Computed values

The (010) surface of orthorhombic yttrium iridium boride (YIr2B2) (Fddd) (9.2 Å thick layer) was studied in mTASK, where its vacuum work function equals 4.1 eV.

monoclinic SnSbTe3 (P21/m) was studied in rVV10 (remark: without LO-TO splitting), where its highest-frequency Γ mode without LO–TO splitting equals 151 cm^-1.

the tetragonal USiS(100) surface (P4/nmm) (3.7 Å thick layer) was studied in r2SCAN (remark: doubtful: it includes the strain energy of another functional's geometry), where its specific surface energy equals 1.0 J m-2.

Within optB88-vdW, the (100) surface of tetragonal potassium cadmium arsenide (KCdAs) (P4/nmm) (11.3 Å thick layer) is found to have a valence band maximum below the vacuum level of 3.3 eV.

Within HSE06, the (001) surface of Ba2InTe4 (P21/m) (9.3 Å film) (remark: doubtful) is found to have a vacuum work function of 3.2 eV.

A neutral native zinc interstitial in rhombohedral ordered Hg0.4Zn0.6S0.6Se0.4 (R3m) (pure-element reservoirs, 40-atom supercell) was studied in r2SCAN, where its energy of formation equals 2.2 eV.

The (010) surface of TeO2 (Ima2) (13.1 Å film) was studied in LDA, where its valence band maximum below the vacuum level equals 7.2 eV.

Bismuth on the cobalt site in delafossite CoPdO2 (Bi doping level: 14.3%) was studied in r2SCAN, where its lattice constant a equals 2.911 Å, its lattice parameter c equals 17.99 Å, its mean distance between the dopant and its 6 nearest neighbours equals 2.203 Å and its change in cell volume per atom equals 7.574 %.

Within rVV10, a neutral bismuth-on-tellurium antisite defect in rhombohedral Bi2Sr3S4Te2 (R-3m) (33 atoms per supercell) (remark: doubtful: the moment doesn't fit the electron count, so bands are partly filled on this k-mesh) is found to have a total spin moment ms of the cell of 0.777 μ_B and a largest single-site spin moment (m_max) of 0.156 μ_B.

Within LDA, the tetragonal Co-Cu-Al compound Co3CuAl4(110) surface (P4/mmm) (6.0 Å thick layer) is found to have a D(E) averaged from about 0.2 eV below to about 0.2 eV above EF of 0.782 states/eV per atom.

Within r2SCAN, the (11-20) surface of Pb2CGe (R3m) (6.1 Å film) is found to have a mean nearest-neighbor separation of 2.193 Å, a height difference between the highest and lowest nuclei in the film of 5.451 Å and a minimum atomic pair distance r_min of 1.294 Å.

Within r²SCAN+rVV10, a neutral antimony vacancy (3-fold site) in a sheet of BiScSb2Se6 (20 atoms per supercell) is found to have a calculated maximum gap around the Fermi energy of 1.080 eV and a calculated energy gap between occupied and unoccupied states of 0.000 eV.